Computed values

compound; system; theory; remark; segregation energy from substitutional solution in bulk molybdenum (negative when the solute is bound) [eV]
Hf at the Σ13 symmetric tilt grain boundary of bcc Mo with boundary plane (510) and tilt axis [001]; substituting for Mo 2.2 Å from the boundary plane, one solute atom per 0.76 nm²; r2SCAN; this method missed its lab check; -0.12